First-principles data

At the PBEsol level, a neutral Se interstitial in trigonal Se (space group P3221) (27-atom cell) shows a largest shift of a host atom of 1.148 Å.
According to PBEsol, a neutral Si self-interstitial in iridium silver silicide (IrAgSi₂) (space group Pmn2₁) (32-site supercell) has a largest shift of a host atom of 1.251 Å.
At the PBEsol level, a neutral H interstitial in hafnium germanate (space group Cmmm) (24-site supercell) shows a largest shift of a host atom of 0.230 Å.
At the PBEsol level, a neutral Ta interstitial in Ta (space group Im-3m) (32-atom cell) shows a largest shift of a host atom of 0.589 Å.
At the PBE level, a neutral N interstitial in AuAg (space group R-3m) (32-atom cell) shows a largest shift of a host atom of 0.264 Å.
At the PBE level, a neutral H interstitial in Si₂CGe (space group P3m1) (36-site supercell) shows a largest shift of a host atom of 1.175 Å.
According to r2SCAN, a neutral H interstitial in cesium manganese telluride (Cs₂MnTe₂) (space group C2/c) (30-site supercell) has a largest shift of a host atom of 0.303 Å.
According to PBE+D3(BJ), a neutral H interstitial in AlBNP (space group P3m1) (36-site supercell) has a largest shift of a host atom of 0.230 Å.
At the r2SCAN level, a neutral H interstitial in tungsten molybdenum carbide (WMoC) (space group I4̄m2) (30-site supercell) shows a largest shift of a host atom of 0.050 Å.
At the PBE level, a neutral Pt interstitial in PtNi3Si4 (space group Pmc21) (32-atom cell) shows a largest shift of a host atom of 2.401 Å.
According to PBEsol, a neutral C-on-Ge antisite (next to 1 C) in Si6Ge3CSn2 (space group P1) (36-atom cell) has a largest shift of a host atom of 0.439 Å.
According to PBEsol, a neutral O interstitial in Pd-Au compound PdAu (space group R3̄m) (32-atom supercell under +1% (0001) biaxial strain ({111} of the parent cubic lattice)) has a largest shift of a host atom of 0.279 Å.
According to PBEsol, a neutral O vacancy (site 5 of 5) in HfWO5 (space group Pm) (28-atom cell) has a largest shift of a host atom of 0.540 Å.
At the PBE level, a neutral O interstitial in cubic perovskite cesium calcium fluoride (space group Pm3̄m) (35-site supercell) shows a largest shift of a host atom of 0.924 Å.
At the PBEsol level, a neutral Li interstitial in beta-silicon nitride (space group P6₃/m) (28-site supercell) shows a largest shift of a host atom of 0.065 Å.
According to PBEsol, a neutral F interstitial in greenockite (cadmium sulfide) (36-site supercell) has a largest shift of a host atom of 0.212 Å.